First-principles data

r²SCAN gives GeHfO8Si2 (space group No. 47) a calculated band gap of 2.34 eV.
PBE gives low quartz (O2Si) (-1% biaxial strain parallel to (0001)) an energy relative to the unstrained cell of 0.720 meV/atom and a mean in-plane stress, positive in tension of -0.899 GPa.
mBJ gives ordered Sc0.25Ga0.75N (space group No. 6) a mean electron mass of 0.29 electron masses.
RPBE predicts that Sr3ReH7 (space group P63/mmc) (+3% uniaxial strain along [0001]) has a hole mass (harmonic mean over directions) of 2.414 m_e.
LDA predicts that GaIn3S2Se2 (space group No. 156) (-1.5% biaxial strain parallel to (0001)) has a calculated smallest direct gap of 0.526 eV.
revTPSS gives Co5Ru3 (space group No. 25) (cell parameters taken from Fe3Co5) a density of states within about 0.2 eV of the Fermi level of 1.135 states/eV per atom, a spin polarisation near the Fermi level of -21.88 % and a largest spin moment on one atom of 1.679 μB.
LDA gives an isolated sheet of S2Zr (remark: without LO-TO splitting) a top optical phonon of 345 cm⁻¹.
HSE06@PBE gives ordered Ge0.25Si0.75O2 (space group No. 5) (+2% equibiaxial strain in (100), other strain components zero) a calculated smallest direct gap of 6.907 eV.
PBE gives Cu2InGaO4 (space group P-3m1) (-2.4% biaxial strain in the (0001) plane) (remark: without LO-TO splitting) a top optical phonon of 699 cm⁻¹.
GFN1-xTB (tight binding) gives ordered PbSe0.4Te0.6 (space group No. 12) (+0.5% biaxial strain parallel to (001)) a volume of 28.6 Å³ per atom.
PBEsol predicts that an isolated sheet of I2La (strained +0.8% along both in-plane axes) has a density of states within about 0.2 eV of the Fermi level of 0.378 states/eV per atom, an energy relative to the unstrained cell of 1.376 meV/atom and a mean in-plane stress, positive in tension of 0.563 N/m.
SCAN predicts that AlGa4In3P8 (space group No. 160) has a calculated smallest direct gap of 1.481 eV.
PET-OMat-S (machine-learned potential) predicts that ZrCS (space group C2/m) has a volume of 15.0 Å³ per atom.
LDA predicts that CoO4SiZn (space group No. 74) (-2% biaxial strain parallel to (100)) has a net moment of 0.00 μB per atom.
PW91 predicts that AlAsGaSb (space group No. 156) (remark: doubtful) has a shear modulus (Hill average) of 29.19 GPa, a Young's modulus (Hill average) of 73.89 GPa, an elastic constant C11 of 90.68 GPa, an elastic constant C12 of 38.47 GPa, an elastic constant C13 of 24.09 GPa and an elastic constant C33 of 119.3 GPa.
PBEsol gives ZrNbO4 (space group P4/mmm) (+1.6% uniaxial strain along [001]) a density of states within about 0.2 eV of the Fermi level of 0.751 states/eV per atom.
PBE gives TaNbSe3 (space group P21/m) (at 4 GPa) a density of states within about 0.2 eV of the Fermi level of 0.412 states/eV per atom.
RPBE gives Ge2PbSi (space group No. 156) (-0.8% strain applied along the [1-100] axis) (remark: doubtful: the k-mesh, or the interpolation on it, may be too coarse) a density of states within about 0.2 eV of the Fermi level of 0.130 states/eV per atom.
PET-OMAD-S (machine-learned potential) gives AlCu (space group No. 123) a shear modulus (Hill average) of 45.46 GPa, a Young's modulus (Hill average) of 120.7 GPa, an elastic constant C11 of 168.0 GPa, an elastic constant C12 of 105.8 GPa, an elastic constant C13 of 92.31 GPa and an elastic constant C33 of 142.5 GPa. As measured, AlCu (body-centred orthorhombic) has a Young's modulus of 138 GPa.
PBE gives TaNbW2Mo2 (space group Amm2) (-1.6% biaxial strain in the (100) plane) a calculated band gap of 0.00 eV.
PET-OMat-S (machine-learned potential) predicts that ordered Zr0.5Ti0.5S2 (space group No. 13) has a lowest optical phonon at the zone centre (negative if imaginary) of 22.81 cm⁻¹.
PBEsol predicts that TaTi (space group No. 65) has a volume of 17.0 Å³ per atom.
PBE predicts that ScSi2V (space group No. 51) (at 7.5 GPa) has a volume of 14.4 Å³ per atom.
optB88-vdW predicts that ordered Ta0.5Nb0.5N (space group No. 187) (+2% strain applied along the [0001] axis) has a volume of 11.1 Å³ per atom.